DD-PBE0 on HSE06 geometries gives Na on Al's site in wurtzite AlN (space group P63mc) (charge -1, spin 1/2, about Cs symmetry, nucleus: Al with 4 N at 1.81 to 1.91 Å, 5.12 Å from the atom with the most spin, mean of 2 alike) (remark: the isotropic part lacks core polarization) a ²⁷Al Fermi contact coupling A_iso of -1.50 MHz and an axial part b of the aluminum-27 hyperfine interaction (A∥ = A_iso + 2b) of 0.31 MHz.